{"formula": "chalcopyrite AgInS2", "sg": "I-42d", "case": "W substituting for In, 1 in 8", "xc": "vdW-DF-cx", "remark": "doubtful: it includes the strain energy of another functional's geometry", "substitution energy E_sub [eV]": 2.47}